{"compound": "unsupported (001) nanosheet comprising 6 cationic layers of orthorhombic Pca21-Hf0.5Zr0.5O2", "system": "polar axis c, Hf and Zr in alternating planes, 1×2 cell, with 2 OH⁻ on the positive face and 2 H⁺ on the negative face, doped with 1 Ba for Hf and 1 O vacancy per 53 Å² cell, dopants in the outermost cation layer at the positive face", "method": "LDA on r²SCAN+rVV10 geometries", "remark": "the same calculation in r2SCAN+rVV10 missed its lab check; includes a lasting rearrangement of the host; includes a rearrangement of a face with the dopants in the middle", "segregation energy of barium relative to its mid-film position, negative means favorable [eV per Ba]": -2.157}